At the r²SCAN level, a neutral Pt-on-Fe antisite in TaFePt2 (I4/mmm) (36-atom cell) shows an average outward relaxation of the first-neighbor shell around the defect of 0.030 Å and a maximum atomic displacement in the host lattice of 0.044 Å.
At the HISS+SOC level, an In4PAsSb2(11-20) slab (P3m1) (6.6 Å thick) shows an E_vac − E_CBM of 4.07 eV.
According to GGA-PBEsol, a thin film exposing the (11-20) face of NbRuCo (≈8 Å thick, Co → Ni substitution at the outermost Co sites) has an electron work function of 4.82 eV.
At the HSE level, CrSb3S8 (R-3m) shows a DOS near EF (about ±0.4 eV) of 0.238 states/eV per atom, a DOS spin polarization near EF of -14.58 % and a maximum atom-resolved spin moment of 2.779 Bohr magnetons.
At the r²SCAN level, the (111) surface of L12 TaRh3 (Pm-3m) (4.4 Å film) shows a specific surface energy of 2.48 J/m^2.
According to GGA-PBEsol, the (110) surface of Ir5Rh4Co (P4/mmm) (7.6 Å film) has an electron work function of 5.41 eV.
At the GGA-PBEsol level, an Y2Fe3Al(10-10) slab (P6_3/mmc) (4.5 Å thick) shows an electron work function of 2.99 eV.
At the GGA-PBEsol level, a Mg2CdHgSe4(010) slab (Cm) (8.6 Å thick) shows an E_vac − E_CBM of 4.24 eV.
According to mBEEF, the point defect Sn_{In} (next to 4 In, 4 Mg and 4 Y) in Mg2YIn3 (C2/m) (1/18 substitution) has a DOS near EF (about ±0.4 eV) of 0.387 states/eV per atom.
At the GGA-PBEsol level, a HfTiCu(110) slab (I4mm) (10.7 Å thick) shows a specific surface energy of 2.15 J/m^2.
At the GGA-PBEsol level, Zr2Co2Au (P4/mbm) shows a V/N of 15.6 Å3/atom.
According to HSE, the point defect N_{C} in V4AlC2P (P-6m2) (1/8 substitution) has a DOS near EF (about ±0.4 eV) of 0.350 states/eV per atom.
According to r²SCAN, the point defect Pb_{Sn} in Ca5Sn2Sb (Fmmm) (1/8 substitution) has a substitution energy of 0.22 eV.
According to rVV10, a sheet of CaMnCl4 (P2/m) (1 layer) has a maximum atom-resolved spin moment of 4.497 Bohr magnetons.
At the r²SCAN level, the (101) surface of Ta4RhCo (P4/mcc) (5.8 Å film) shows a specific surface energy of 2.83 J/m^2.
At the r²SCAN-L level, the point defect V_{Ta}^0 in Ta4AlSi (P4/mcc) (supercell size: 24 atoms, reference: pure elements) (remark: doubtful: it includes the strain energy of another functional's geometry) shows an E_form of 3.12 eV.
At the PET-OMat-S (machine-learned potential) level, Pd2Ge2SeS (P21) shows a ΔHf of -0.42 eV/atom.
According to r²SCAN, a Sc2Rh6B(111) slab (Fm-3m) (4.6 Å thick) has a specific surface energy of 2.25 J/m^2.
At the r²SCAN+D3(BJ) level, a two-dimensional structure of ordered SnS1.5Te0.5 shows a VBM depth below vacuum of 6.20 eV.
According to HSE, the (10-10) surface of BaPdAg2Ga4 (R-3m) (3.8 Å film) has an electron work function of 3.79 eV.
At the PET-MAD-S 1.6 (machine-learned potential) level, CaMg2CdTeSe3 (Immm) shows a ΔHf of -1.30 eV/atom.
At the GGA-PBEsol level, the point defect V_{Rh}^0 (4-fold site) in ScRh6As4 (P-6m2) (supercell size: 33 atoms, reference: pure elements) shows an E_form of 0.81 eV.
According to GGA-PBEsol, the point defect Al_{Ni} (11-fold site) in Ni2Sn (P6_3/mmc) (1/24 substitution) has a DOS near EF (about ±0.4 eV) of 0.559 states/eV per atom.
According to WC, a CeO(110) slab (Fm-3m) (12.2 Å thick) has a DOS near EF (about ±0.2 eV) of 2.213 states/eV per atom.